First-principles data

* UVC2 (space group Pnma): HSEsol density of states within about 0.4 eV of the Fermi level 0.535 states/eV per atom
* cubic Mg$_2$Ge, Ta$_\text{Mg}$, substitution level 1/32: HSE06 (remark: doubtful: the run may have ended in a false, metastable or unconverged electronic or spin state) computed widest gap near the Fermi level 0.570 eV [experiment: undoped Mg2Ge (Fm-3m): band gap = 0.57 eV (0 K, indirect)]
* Hf$_3$VS$_8$ (space group No. 10), Va$_\text{S}^{0}$ (site 3 of 4), supercell of 24 atoms: rVV10 density of states within about 0.4 eV of the Fermi level 0.487 states/eV per atom, spin polarisation near the Fermi level 50.83 %, net spin moment of the cell 3.562 μB, largest spin moment on one atom 1.242 μB
* NbO (space group No. 221): optB88-vdW density of states within about 0.2 eV of the Fermi level 0.384 states/eV per atom
* cubic Ti$_2$C, Y$_\text{Ti}$, substitution level 1/32: mBEEF density of states within about 0.4 eV of the Fermi level 0.514 states/eV per atom
* K$_2$AuSb (space group No. 63), Va$_\text{Sb}^{0}$, supercell of 32 atoms: r2SCAN+D3(BJ)-ATM net spin moment of the cell 1 μB, largest spin moment on one atom 0.041 μB
* Ag2CuPS4 (space group I-4), Si substituting for P, 1 in 4: r²SCAN substitution energy -0.96 eV
* Cd$_5$ZnS$_5$Se (space group No. 8): r²SCAN lattice constant a 15.30 Å, lattice constant b 4.113 Å, lattice constant c 9.833 Å
* RuN2 (space group Pnnm), (001) surface, 6.7 Å film: r²SCAN work function 3.90 eV
* LaAuSi (space group Cmcm): rVV10 density of states within about 0.4 eV of the Fermi level 0.576 states/eV per atom
* InGa$_5$P$_5$As (space group No. 8), As$_\text{i}^{0}$, pure-element reservoirs, 36-atom supercell: r2SCAN+rVV10 defect formation energy 3.34 eV
* Ag$_2$CuAsO$_4$ (space group No. 1): r²SCAN computed widest gap near the Fermi level 0.326 eV, computed gap between filled and empty levels 0.326 eV
* Fe$_5$NiAl$_6$ (space group No. 65), (010)-oriented surface, 6.0 Å slab: PET-OMat-S (machine-learned potential) surface energy 1.98 J/m²
* NbCrNi14 (space group P4/mmm), Ag substituting for Ni (site 1 of 5), 1 in 28: PBEsol lattice constant a 5.006 Å, lattice constant c 7.011 Å, mean distance from the doped site to its 12 nearest neighbours 2.574 Å, change in volume per atom 1.717 %
* Co3Pt4Ni2 (space group C2/m): PBEsol density of states within about 0.2 eV of the Fermi level 1.133 states/eV per atom, spin polarisation near the Fermi level -56.73 %, shear modulus (Hill average) 112.3 GPa, Young's modulus (Hill average) 293.3 GPa, largest spin moment on one atom 1.905 μB, Poisson's ratio (Hill average) 0.306
* MnAu$_7$In$_2$Sb$_2$ (space group No. 139), Sb$_\text{In}^{0}$, pure-element reservoirs, 24-atom supercell: PBEsol (remark: not the ground state) defect formation energy 0.27 eV